Simulation summary

Compound	Symmetry	System	Method	Remark	Result
V2SiB2	P-6m2, No. 187	-	r2SCAN	-	ΔEf -0.67 eV per atom
LiOH·4H2O	P1, No. 1	-	r²SCAN+D4	-	cell volume per atom 6.7 Å³ per atom
Ta2MoC3	P-3m1	-	r2SCAN	-	ρ_calc 12.58 g cm⁻³; energy relative to competing phases 112 meV atom⁻¹; cohesive energy 7.80 eV per atom; total DOS at the Fermi energy 0.40 per eV per atom
SrOHF	Cm, No. 8	-	DD-r²SCANH with spin-orbit coupling	-	DD-r2SCANH minimum direct gap minus fundamental gap 0.00 eV
rocksalt SrTe	-	-	HSE06	-	total magnetic moment per atom 0.00 μB per atom
TaTlO4	Pnc2, No. 30	-	HSE06	-	calculated smallest direct gap 3.35 eV; ρ_calc 9.79 g cm⁻³; energy relative to competing phases 32 meV atom⁻¹
V2Ba2Na3Se8	P2, No. 3	-	r2SCAN	-	total magnetic moment per atom 0.00 μB per atom
SnHgF8	Cmmm, No. 65	-	optB86b-vdW	-	cell volume per atom 15.1 Å³ per atom
NaF6B	P-1, No. 2	-	r2SCAN	-	elastic shear modulus 4.7 GPa; E 13 GPa
Be2H2O	I-4m2	-	r2SCAN	-	calculated band gap 5.47 eV
AgAlO2	P63/mmc	temperature: 300	Boltzmann equation in PET-MAD (on a structure that the potential relaxed and DFT didn't)	-	MLIP-BTE mean free path Λ50 at 50% thermal conductivity accumulation at 300 K 45.9 nm
Sn7Ni3Na6O20	Pm, No. 6	-	r²SCAN+U	the magnetic order is undecided	maximum local moment m_max 1.64 μ_B; magnetization 0.05 T; lowest energy among non-FM spin configurations, referenced to FM -7 meV per magnetic atom
Ti2Fe2BaO8	C2/m, No. 12	-	the learned potential PET-OMATPES, at its own relaxed structure and not DFT's	-	MLIP-relaxed volume 11.22 Å³ per atom; MLIP formation energy (MLIP-relaxed structures) -2.659 eV per atom; ML-potential decomposition energy (negative if stable, all structures relaxed with the same potential) 36 meV atom⁻¹
Fe2LuSi2	Pbcm, No. 57	-	r2SCAN	-	maximum local moment m_max 2.29 μ_B; magnetization 0.00 T; lowest energy among non-FM spin configurations, referenced to FM -112 meV per magnetic atom
CrAlCa2O5	Ima2, No. 46	-	r²SCAN+U	-	ρ_calc 3.75 g cm⁻³
RhSbP	P21/c, No. 14	-	r2SCAN	-	total magnetic moment per atom 0.00 μB per atom
As8S10O	Cm, No. 8	no spin	r²SCAN+D4	-	ρ_calc 3.14 g cm⁻³
GaNa3F6	R-3, No. 148	-	r²SCAN+rVV10	-	ΔEf -3.04 eV per atom
LiNaO	Pnma, No. 62	-	r2SCAN	-	ΔEf -1.63 eV per atom
LaSbN2	P212121, No. 19	-	r²SCAN+rVV10	-	total magnetic moment per atom 0.00 μB per atom
CH4O2Se	P21, No. 4	-	r²SCAN+D4	-	ρ_calc 2.41 g cm⁻³; energy relative to competing phases 332 meV atom⁻¹
Mn2Nb3Ge3O	P63/mcm, No. 193	-	r2SCAN	-	ρ_calc 8.12 g cm⁻³; cohesive energy 5.17 eV per atom; total DOS at the Fermi energy 0.476 per eV per atom
Co6PrB3	R32, No. 155	-	PBE	-	ΔEf -0.12 eV per atom
Cu3Ca2Li2As3	P63/mmc, No. 194	-	r²SCAN+rVV10	-	cell volume per atom 17.5 Å³ per atom